Calculated properties

[DFT-r2SCAN] beta-strontium cyanamide: bulk modulus K = 62 GPa